First-principles data

Within ωB97X-D3(BJ), gaseous Ru(OH) (name: hydroxoruthenium) is found to have a Hirshfeld charge on Ru of 0.28 e, a Hirshfeld charge on the OH ligand of -0.28 e, a Hirshfeld ρ_s(Ru) of 2.85 and a Hirshfeld spin population on the hydroxo ligand of 0.15. Within ωB97X-D3(BJ), gaseous RuI⁺ (quintet, cation of: ruthenium monoiodide) is found to have a Hirshfeld charge on Ru of 0.81 e, a Hirshfeld charge on I of 0.19 e, a Hirshfeld ρ_s(Ru) of 3.35 and a Hirshfeld ρ_s(I) of 0.65. Within ωB97X-D3(BJ), gaseous RuH4⁺ (doublet, rearranged, cation of: ruthenium tetrahydride) is found to have a Hirshfeld charge on Ru of 0.73 e, a Hirshfeld charge on each H atom of 0.07 e, a Hirshfeld ρ_s(Ru) of 0.98 and a Hirshfeld spin on each H of 0.01. gaseous Ru(allyl)I(CO)2⁺ (doublet, cation of: (allyl)dicarbonyliodoruthenium) was studied in ωB97X-D3(BJ), where its Hirshfeld charge on Ru equals 0.41 e, its q_Hirshfeld(allyl) equals 0.22 e, its Hirshfeld charge on I equals 0.15 e, its lowest sum of C and O Hirshfeld charges within one carbonyl ligand equals 0.09 e, its most positive Hirshfeld fragment charge of any coordinated CO equals 0.13 e and its Hirshfeld ρ_s(Ru) equals 0.30. gaseous Ru(chd) (name: (1,3-cyclohexadiene)ruthenium) was studied in ωB97X-D3(BJ), where its Hirshfeld charge on Ru equals 0.30 e and its Hirshfeld charge on the 1,3-cyclohexadiene ligand equals -0.30 e. Within ωB97X-D3(BJ), gaseous RuOF3⁺ (triplet, cation of: trifluorooxoruthenium) is found to have a Hirshfeld charge on Ru of 1.26 e, a Hirshfeld charge on O of -0.03 e, a Hirshfeld charge on each F atom of -0.08 e, a Hirshfeld ρ_s(Ru) of 1.21, a Hirshfeld ρ_s(O) of 0.27 and a Hirshfeld spin on each F of 0.17. Within ωB97X-D3(BJ), gaseous RuF(CO)3⁻ (singlet, anion of: tricarbonylfluororuthenium) is found to have a Hirshfeld charge on Ru of 0.15 e, a Hirshfeld charge on F of -0.45 e, a lowest sum of C and O Hirshfeld charges within one carbonyl ligand of -0.26 e and a most positive Hirshfeld fragment charge of any coordinated CO of -0.22 e. Within ωB97X-D3(BJ), gaseous Ru(CO)4(OH2)⁺ (doublet, cation of: aquatetracarbonylruthenium) is found to have a Hirshfeld charge on Ru of 0.35 e, a lowest sum of C and O Hirshfeld charges within one carbonyl ligand of 0.07 e, a most positive Hirshfeld fragment charge of any coordinated CO of 0.10 e, a Hirshfeld charge on the aqua ligand of 0.27 e, a Hirshfeld ρ_s(Ru) of 0.69 and a Hirshfeld spin population on each CO ligand of 0.07. Within ωB97X-D3(BJ), gaseous RuCp(allyl)(CO)⁻ (doublet, rearranged, anion of: (allyl)(carbonyl)(cyclopentadienyl)ruthenium) (remark: the ion is at best metastable) is found to have a Hirshfeld charge on Ru of 0.23 e and a Hirshfeld ρ_s(Ru) of 0.78. gaseous Ru(O2CH)⁺ (triplet, cation of: (formato)ruthenium) was studied in ωB97X-D3(BJ), where its Hirshfeld charge on Ru equals 0.94 e, its Hirshfeld charge on the formato ligand equals 0.05 e, its Hirshfeld ρ_s(Ru) equals 1.93 and its Hirshfeld spin population on the formato ligand equals 0.07. Within ωB97X-D3(BJ), gaseous Ru(NH3)⁻ (quartet, in loosely held pieces, anion of: ammineruthenium) is found to have a Hirshfeld charge on Ru of -0.86 e and a Hirshfeld ρ_s(Ru) of 3.00. Within ωB97X-D3(BJ), gaseous RuEt(CO)⁻ (singlet, anion of: carbonyl(ethyl)ruthenium) (remark: a ground state's spin is unsure) is found to have a Hirshfeld charge on Ru of -0.22 e, a net Hirshfeld charge on the Et ligand of -0.34 e and a CO ligand charge (Hirshfeld) of -0.44 e. Within ωB97X-D3(BJ), gaseous RuH2(PF3)4 (name: dihydridotetrakis(trifluorophosphine)ruthenium) is found to have a Hirshfeld charge on Ru of -0.03 e, a Hirshfeld charge on each H atom of -0.07 e, a least positive Hirshfeld charge on one trifluorophosphine ligand of 0.03 e and a most positive Hirshfeld charge on one trifluorophosphine ligand of 0.06 e. Within ωB97X-D3(BJ), gaseous Ru(OAc)⁻ (quintet, anion of: (acetato)ruthenium) is found to have a Hirshfeld charge on Ru of -0.36 e, a Hirshfeld charge on the acetato ligand of -0.64 e, a Hirshfeld ρ_s(Ru) of 3.86 and a Hirshfeld spin population on the acetato ligand of 0.14. Within ωB97X-D3(BJ), gaseous Ru(CO)3(tBu-dad) (name: tricarbonyl(1,4-di-tert-butyl-1,4-diazabutadiene)ruthenium) is found to have a Hirshfeld charge on Ru of 0.28 e, a Hirshfeld fragment charge of each CO ligand of -0.08 e and a Hirshfeld charge on the 1,4-di-tert-butyl-1,4-diazabutadiene ligand of -0.07 e. Within ωB97X-D3(BJ), gaseous Ru(NH2)2⁺ (doublet, cation of: diamidoruthenium) is found to have a Hirshfeld charge on Ru of 0.81 e, a stockholder (Hirshfeld) charge on each amido group of 0.10 e, a Hirshfeld ρ_s(Ru) of 0.96 and a spin population per NH2 ligand (Hirshfeld) of 0.02. Within ωB97X-D3(BJ), gaseous RuMe2⁻ (quartet, anion of: dimethylruthenium) (remark: a ground state's spin is unsure) is found to have a Hirshfeld charge on Ru of -0.03 e, a Hirshfeld partial charge on each Me ligand of -0.48 e, a Hirshfeld ρ_s(Ru) of 2.85 and a Hirshfeld spin population per CH3 ligand of 0.07. gaseous Ru(chd)(CO)2⁺ (doublet, cation of: dicarbonyl(1,3-cyclohexadiene)ruthenium) was studied in ωB97X-D3(BJ), where its Hirshfeld charge on Ru equals 0.38 e, its Hirshfeld charge on the 1,3-cyclohexadiene ligand equals 0.45 e, its Hirshfeld fragment charge of each CO ligand equals 0.08 e, its Hirshfeld ρ_s(Ru) equals 0.95, its Hirshfeld spin population on the 1,3-cyclohexadiene ligand equals 0.03 and its Hirshfeld spin population on each CO ligand equals 0.01. gaseous Ru(EtCp)Et⁻ (doublet, anion of: ethyl(ethylcyclopentadienyl)ruthenium) was studied in ωB97X-D3(BJ), where its Hirshfeld charge on Ru equals 0.11 e, its q_Hirshfeld(EtCp) equals -0.70 e, its net Hirshfeld charge on the Et ligand equals -0.41 e, its Hirshfeld ρ_s(Ru) equals 0.79, its Hirshfeld spin population on the ethylcyclopentadienyl ligand equals 0.12 and its ethyl group Hirshfeld spin population equals 0.09. gaseous Ru(C4H6)(CO)⁻ (doublet, anion of: (butadiene)(carbonyl)ruthenium) was studied in ωB97X-D3(BJ), where its Hirshfeld charge on Ru equals 0.09 e, its Hirshfeld charge on the butadiene ligand equals -0.67 e, its CO ligand charge (Hirshfeld) equals -0.42 e, its Hirshfeld ρ_s(Ru) equals 0.80, its Hirshfeld spin population on the butadiene ligand equals 0.09 and its Hirshfeld N_α − N_β for the carbonyl ligand equals 0.11. Within ωB97X-D3(BJ), gaseous RuOCl2⁺ (doublet, cation of: dichlorooxoruthenium) is found to have a Hirshfeld charge on Ru of 0.82 e, a Hirshfeld charge on O of -0.04 e, a Hirshfeld charge on each Cl atom of 0.11 e, a Hirshfeld ρ_s(Ru) of 0.66, a Hirshfeld ρ_s(O) of -0.12 and a Hirshfeld spin on each Cl of 0.23. Within ωB97X-D3(BJ), gaseous RuH2Cl2 (name: dichlorodihydridoruthenium) is found to have a Hirshfeld charge on Ru of 0.43 e, a Hirshfeld charge on each H atom of -0.02 e, a Hirshfeld charge on each Cl atom of -0.20 e, a Hirshfeld ρ_s(Ru) of 1.54, a Hirshfeld spin on each H of -0.02 and a Hirshfeld spin on each Cl of 0.24. gaseous RuH(CO)4 (name: tetracarbonylhydridoruthenium) was studied in ωB97X-D3(BJ), where its Hirshfeld charge on Ru equals 0.21 e, its Hirshfeld charge on H equals -0.09 e, its lowest sum of C and O Hirshfeld charges within one carbonyl ligand equals -0.04 e, its most positive Hirshfeld fragment charge of any coordinated CO equals -0.03 e, its Hirshfeld ρ_s(Ru) equals 0.59 and its Hirshfeld ρ_s(H) equals 0.01. Within ωB97X-D3(BJ), gaseous Ru(allyl)2(CO)2 (name: bis(allyl)dicarbonylruthenium) is found to have a Hirshfeld charge on Ru of 0.33 e, a Hirshfeld charge on each allyl ligand of -0.11 e and a Hirshfeld fragment charge of each CO ligand of -0.05 e. Within ωB97X-D3(BJ), gaseous RuMe(CO)⁻ (triplet, anion of: carbonyl(methyl)ruthenium) (remark: a ground state's spin is unsure) is found to have a Hirshfeld charge on Ru of 0.00 e, a Hirshfeld partial charge on the methyl (Me) ligand of -0.50 e, a CO ligand charge (Hirshfeld) of -0.50 e, a Hirshfeld ρ_s(Ru) of 1.99, a Hirshfeld spin population on the methyl ligand of 0.05 and a Hirshfeld N_α − N_β for the carbonyl ligand of -0.04. gaseous RuOF⁺ (singlet, cation of: fluorooxoruthenium) was studied in ωB97X-D3(BJ), where its Hirshfeld charge on Ru equals 1.17 e, its Hirshfeld charge on O equals -0.02 e and its Hirshfeld charge on F equals -0.14 e. Within ωB97X-D3(BJ), gaseous Ru(allyl)I(CO)2 (name: (allyl)dicarbonyliodoruthenium) is found to have a Hirshfeld charge on Ru of 0.34 e, a q_Hirshfeld(allyl) of -0.02 e, a Hirshfeld charge on I of -0.31 e, a lowest sum of C and O Hirshfeld charges within one carbonyl ligand of -0.02 e and a most positive Hirshfeld fragment charge of any coordinated CO of 0.00 e. gaseous Ru(allyl)Br (name: (allyl)bromoruthenium) was studied in ωB97X-D3(BJ), where its Hirshfeld charge on Ru equals 0.42 e, its q_Hirshfeld(allyl) equals -0.08 e, its Hirshfeld charge on Br equals -0.35 e, its Hirshfeld ρ_s(Ru) equals 1.93, its Hirshfeld spin population on the allyl ligand equals 0.02 and its Hirshfeld ρ_s(Br) equals 0.06. Within ωB97X-D3(BJ), gaseous RuOI2⁺ (doublet, cation of: diiodooxoruthenium) is found to have a Hirshfeld charge on Ru of 0.55 e, a Hirshfeld charge on O of -0.08 e, a Hirshfeld charge on each I atom of 0.27 e, a Hirshfeld ρ_s(Ru) of 0.37, a Hirshfeld ρ_s(O) of -0.12 and a Hirshfeld spin on each I of 0.38. Within ωB97X-D3(BJ), gaseous Ru(CO) (name: carbonylruthenium) is found to have a Hirshfeld charge on Ru of 0.21 e, a CO ligand charge (Hirshfeld) of -0.21 e, a Hirshfeld ρ_s(Ru) of 1.98 and a Hirshfeld N_α − N_β for the carbonyl ligand of 0.02. gaseous Ru(N2)⁻ (doublet, anion of: (dinitrogen)ruthenium) was studied in ωB97X-D3(BJ), where its Hirshfeld charge on Ru equals -0.61 e, its Hirshfeld charge on the dinitrogen ligand equals -0.39 e, its Hirshfeld ρ_s(Ru) equals 1.08 and its Hirshfeld spin population on the dinitrogen ligand equals -0.08. Within ωB97X-D3(BJ), gaseous Ru(CO)4(NH3) (name: amminetetracarbonylruthenium) is found to have a Hirshfeld charge on Ru of 0.16 e, a lowest sum of C and O Hirshfeld charges within one carbonyl ligand of -0.12 e, a most positive Hirshfeld fragment charge of any coordinated CO of -0.05 e and a Hirshfeld charge of the ammine ligand of 0.26 e.